First-principles data

PET-MAD-S 1.6 (machine-learned potential) gives Ca4Ir (I41/amd) a bulk modulus of 30 GPa.
SevenNet-l3i5 (machine-learned potential) gives Au3Ag2In (P-6m2, No. 187) a bulk modulus of 93 GPa.
DFT-r2SCAN predicts that ZnGeSbP (I212121, No. 24) has a bulk modulus of 65 GPa.
DFT-PBEsol gives K2SCl6 (C2/m) a bulk modulus of 16 GPa.
PET-MAD-S 1.6 (machine-learned potential) gives Al3GaSb2As2 (Cmm2, No. 35) a bulk modulus of 58 GPa.
SevenNet-0 (machine-learned potential) predicts that Cu3Nb2O8 (P-1, No. 2) (remark: not the ground state) has a bulk modulus of 72 GPa.
SevenNet-l3i5 (machine-learned potential) predicts that Rh3Ni4 (I4/mmm, No. 139) has a bulk modulus of 243 GPa.
MACE-MPA-0 (machine-learned potential) gives Mg2Cd6TeSSe6 (P1, No. 1) a bulk modulus of 40 GPa.
MACE-MPA-0 (machine-learned potential) gives Mg2Sc2Pd5Pt7 (I-42m, No. 121) a bulk modulus of 152 GPa.
DFT-PBEsol gives Pb2TeO5 (C2/m, No. 12) a bulk modulus of 37 GPa.
PET-OMAD-S+D3(BJ) (machine-learned potential) gives Cs3KAu4 (Im-3m, No. 229) a bulk modulus of 21 GPa.
PET-MAD-S 1.6 (machine-learned potential) gives MgCd4S3Se2 (R3m, No. 160) a bulk modulus of 55 GPa.
DFT-PBEsol gives Cs2MgSnTe4 (I-42m) a bulk modulus of 17 GPa.
SevenNet-0 (machine-learned potential) predicts that CuHg2GaTe3S (Cm, No. 8) has a bulk modulus of 39 GPa.
DFT-PBEsol gives La4Zn2O (I4/mmm, No. 139) a bulk modulus of 60 GPa.
DFT-PBEsol predicts that MoIr4Cu3Al4 (C2, No. 5) has a bulk modulus of 212 GPa.
MACE-MPA-0 (machine-learned potential) gives Zr2TiCo2Si3 (Cmc21, No. 36) a bulk modulus of 165 GPa.
DFT-r2SCAN predicts that CsTiTe2 (C2/c) has a bulk modulus of 12 GPa.
DFT-PBEsol predicts that RuPt2Ni2Al5 (P4mm, No. 99) has a bulk modulus of 192 GPa.
PET-OMAD-S (machine-learned potential) gives Zr2Ta3C5 (R-3m, No. 166) a bulk modulus of 268 GPa.
PBEsol+D4 gives Mg2SeTe (R-3m, No. 166) a bulk modulus of 59 GPa.
PET-MAD-S 1.6 (machine-learned potential) predicts that Sn2Ge11Si3 (Pm) has a bulk modulus of 62 GPa.
DFT-PBEsol gives Ag3GaAl2 (Pmmn, No. 59) a bulk modulus of 101 GPa.
PET-MAD-S 1.6+D3(BJ) (machine-learned potential) gives InGa3TeSe2S (Pm) a bulk modulus of 31 GPa.
PET-MAD-S 1.6 (machine-learned potential) predicts that Ca3Zn (Pnma, No. 62) has a bulk modulus of 21 GPa.
DFT-PBEsol predicts that InGa2PSb2 (Cm, No. 8) has a bulk modulus of 55 GPa.
PET-OMat-S (machine-learned potential) predicts that RuNi3Si2 (Pmc21, No. 26) has a bulk modulus of 210 GPa.
DFT (LDA) gives Sb2Te3 (Fdd2, No. 43) a bulk modulus of 28 GPa. In experiments on Sb2Te3 (R-3m), the bulk modulus is 44.8 GPa (single crystal).
SevenNet-l3i5 (machine-learned potential) gives Fe9Al2Ga (P-3m1, No. 164) a bulk modulus of 189 GPa.
MACE-MPA-0 (machine-learned potential) gives LaY4Bi4Sb (Immm, No. 71) a bulk modulus of 51 GPa.
PET-OMAD-S (machine-learned potential) gives In2S2Se (C2/c, No. 15) a bulk modulus of 72 GPa.
SevenNet-0 (machine-learned potential) predicts that Cs2Ru4AsP3 (Amm2, No. 38) has a bulk modulus of 46 GPa.